Task: estimate the r2SCAN with half a core hole result for an O atom (neighbours Ga at 1.94 Å (which has 5 O), Zn at 1.96 Å (4 O), In at 2.21 Å (6 O), In at 2.25 Å (5 O); 2.45 Å from the defect) at an O vacancy (charge 0; the missing O was bonded to 3 In and 1 Zn; nearest metals In at 1.9 Å, In at 2.2 Å, Zn at 2.3 Å, In at 2.3 Å and Zn at 3.2 Å) in amorphous In-Ga-Zn oxide (In:Ga:Zn = 4:2:3) (1 eV broadening, energy scale calibrated to ZnO's measured peak) (remark: such values missed their lab check; a learned potential made the glass; it may ionize in a larger cell).
Answer: location of the 5th of 5 maxima in the O K-edge absorption cross-section 546.5 eV

Task: estimate the r2SCAN with a full core hole result for an O atom (neighbours Zn at 1.83 Å (which has 3 O), In at 2.09 Å (5 O), In at 2.11 Å (6 O); 2.98 Å from the defect) at an O vacancy (charge +2; the missing O was bonded to 2 In and 2 Zn; nearest metals Zn at 1.9 Å, In at 2.2 Å, In at 2.3 Å, Zn at 2.5 Å and In at 3.6 Å) in amorphous multicomponent oxide with In, Ga and Zn cations in a mole ratio of 3:1:2 (broadened by 1 eV, energy scale aligned to the experimental peak of ZnO) (remark: such values missed their lab check; a learned potential made the glass).
Answer: location of the 5th of 5 maxima in the O K-edge absorption cross-section 546.4 eV

Q: What does r2SCAN with a full core hole give for an O atom (neighbours Ga at 1.84 Å (which has 4 O), Ga at 1.93 Å (5 O), Zn at 2.04 Å (5 O)) in amorphous multicomponent oxide with In, Ga and Zn cations in a mole ratio of 1:3:2 (no defects, quench #1, broadening = 1 eV, energy calibrated to expt. ZnO peak) (remark: such values missed their lab check; a learned potential made the glass)?
A: The location of the 5th of 5 maxima in the O K-edge absorption cross-section is 543.4 eV.

Q: What does r2SCAN with half a core hole give for an O atom (neighbours Zn at 1.87 Å (which has 3 O), Zn at 1.98 Å (4 O), Zn at 2.08 Å (4 O), In at 2.20 Å (3 O); 2.55 Å from the defect) at an O vacancy (charge 0; the missing O was bonded to 3 In and 1 Zn; nearest metals In at 1.5 Å, In at 2.0 Å, Zn at 2.8 Å, In at 2.8 Å and In at 3.3 Å) in low-density a-InGaZnO4 model with ρ = 5.24 g·cm⁻³ (broadened by 1 eV, energy scale aligned to the experimental peak of ZnO) (remark: such values missed their lab check; a learned potential made the glass)?
A: The location of the 5th of 5 maxima in the O K-edge absorption cross-section is 543.0 eV.

Task: estimate the r2SCAN with half a core hole result for an O atom (neighbours Zn at 1.89 Å (which has 4 O), Ga at 1.90 Å (5 O), In at 2.26 Å (6 O), In at 2.29 Å (6 O)) in amorphous multicomponent oxide with In, Ga and Zn cations in a mole ratio of 1:2:1 (no defects, quench no. 2, restructured to lower energy, spectral broadening 1 eV, energy calibration based on the experimental peak position of ZnO) (remark: such values missed their lab check; a learned potential made the glass).
Answer: location of the 5th of 5 maxima in the O K-edge absorption cross-section 543.7 eV

Task: estimate the r2SCAN with half a core hole result for an O atom (neighbours Zn at 1.92 Å (which has 4 O), Zn at 2.00 Å (4 O), Zn at 2.01 Å (4 O), Zn at 2.05 Å (4 O); 2.42 Å from the defect) at an O vacancy (charge +2; the missing O was bonded to 1 Ga and 3 Zn; nearest metals Zn at 2.2 Å, Zn at 2.4 Å, Ga at 2.4 Å, Zn at 2.6 Å and Ga at 3.1 Å) in amorphous multicomponent oxide with In, Ga and Zn cations in a mole ratio of 1:1:4 (broadened by 1 eV, energy scale aligned to the experimental peak of ZnO) (remark: such values missed their lab check; a learned potential made the glass).
Answer: location of the 5th of 5 maxima in the O K-edge absorption cross-section 545.2 eV

Task: estimate the r2SCAN with half a core hole result for an O atom (neighbours Ga at 1.85 Å (which has 4 O), In at 2.09 Å (6 O), In at 2.11 Å (6 O)) in amorphous multicomponent oxide with In, Ga and Zn cations in a mole ratio of 2:2:1 (no defects, quench #4, broadening = 1 eV, energy calibrated to expt. ZnO peak) (remark: such values missed their lab check; a learned potential made the glass).
Answer: location of the 5th of 5 maxima in the O K-edge absorption cross-section 545.7 eV

Task: estimate the LAK with a full core hole on r2SCAN geometries result for an O atom (neighbours Zn at 2.00 Å (which has 4 O), Zn at 2.03 Å (4 O), In at 2.08 Å (4 O), In at 2.20 Å (5 O); 2.93 Å from the defect) at an O vacancy (charge 0; the missing O was bonded to 2 In and 2 Zn; nearest metals Zn at 1.8 Å, In at 1.9 Å, Zn at 2.2 Å, In at 2.5 Å and In at 2.9 Å) in amorphous multicomponent oxide with In, Ga and Zn cations in a mole ratio of 2:1:2 (broadened by 1 eV, energy scale aligned to the experimental peak of ZnO) (remark: such values missed their lab check; a learned potential made the glass; it may ionize in a larger cell).
Answer: location of the 5th of 5 maxima in the O K-edge absorption cross-section 547.4 eV

Task: estimate the r2SCAN with half a core hole result for an O atom (neighbours Ga at 2.02 Å (which has 5 O), In at 2.07 Å (5 O), In at 2.10 Å (5 O)) in amorphous In-Ga-O with In:Ga = 1:1 (no defects, quench #1, broadening = 1 eV, energy calibrated to expt. ZnO peak) (remark: such values missed their lab check; a learned potential made the glass).
Answer: location of the 5th of 5 maxima in the O K-edge absorption cross-section 542.2 eV

Q: What does r2SCAN with a full core hole give for an O atom (neighbours Ga at 1.82 Å (which has 4 O), Zn at 1.85 Å (4 O), In at 2.22 Å (4 O); 3.37 Å from the defect) at an O vacancy (charge 0; the missing O was bonded to 3 In and 1 Ga; nearest metals Ga at 1.5 Å, In at 1.8 Å, In at 2.3 Å, In at 2.8 Å and In at 3.8 Å) in amorphous multicomponent oxide with In, Ga and Zn cations in a mole ratio of 4:1:1 (broadened by 1 eV, energy scale aligned to the experimental peak of ZnO) (remark: such values missed their lab check; a learned potential made the glass)?
A: The location of the 5th of 6 maxima in the O K-edge absorption cross-section is 540.7 eV and the location of the 6th of 6 maxima in the O K-edge absorption cross-section is 546.7 eV.

Q: What does r2SCAN with half a core hole give for an O atom (neighbours In at 2.07 Å (which has 5 O), In at 2.12 Å (6 O), In at 2.23 Å (5 O), In at 2.28 Å (5 O); 2.43 Å from the defect) at an O vacancy (charge +2; the missing O was bonded to 3 In; nearest metals In at 2.1 Å, In at 2.4 Å, In at 2.5 Å, Ga at 3.1 Å and Zn at 3.5 Å) in amorphous multicomponent oxide with In, Ga and Zn cations in a mole ratio of 5:1:3 (broadened by 1 eV, energy scale aligned to the experimental peak of ZnO) (remark: such values missed their lab check; a learned potential made the glass)?
A: The location of the 5th of 5 maxima in the O K-edge absorption cross-section is 546.7 eV.

Task: estimate the r2SCAN with a full core hole result for an O atom (neighbours Ga at 1.91 Å (which has 5 O), In at 2.09 Å (5 O), In at 2.35 Å (6 O), In at 2.40 Å (6 O); 2.88 Å from the defect) at an O vacancy (charge +2; the missing O was bonded to 2 In and 1 Ga; nearest metals In at 2.1 Å, Ga at 2.4 Å, In at 2.8 Å, In at 3.1 Å and In at 3.5 Å) in amorphous In-Ga-O with In:Ga = 3:1 (broadened by 1 eV, energy scale aligned to the experimental peak of ZnO) (remark: such values missed their lab check; a learned potential made the glass; includes a lasting rearrangement of the glass).
Answer: location of the 5th of 5 maxima in the O K-edge absorption cross-section 544.9 eV